{"compound": "TiFe2PbO6", "space_group": "R3", "system": "neutral antisite Ti on the Fe sublattice (Ti_{Fe}) (site 2 of 2), cell size N_atoms = 40", "method": "DFT-PBEsol", "remark": "doubtful: the moment doesn't fit the electron count, so bands are partly filled on this k-mesh", "calculated widest gap near the Fermi level [eV]": 0.699, "calculated gap between filled and empty levels [eV]": 0.000}
{"compound": "alpha-quartz SiO2", "space_group": "P3221", "system": "N atom occupying an O lattice site (N_{O}), substituted fraction x = 1/18", "method": "PW91", "net spin moment of the cell [μB]": 1, "largest spin moment on one atom [μB]": 0.715}